* Zn<sub>2</sub>SnO<sub>4</sub> (P<sub>4122</sub>) with 3.12% of the Zn atoms replaced by Ti (7.7×10²⁰ cm⁻³), periodic supercell, dopant charge state q = 0, site next to 6 O, undoped r2SCAN cell parameters, SOC not included: r2SCAN meta-GGA (remark: not checked against measurements) mag. moment/dopant 0.96 Bohr magnetons, μ(Ti) 0.84 Bohr magnetons, magnetic moment on the atoms neighboring Ti -0.03 Bohr magnetons